compound  symmetry  method  average volume per atom [Å³/atom]
InLiO  P-42m, #111  MACE-MPA-0 (machine-learned potential)  16.8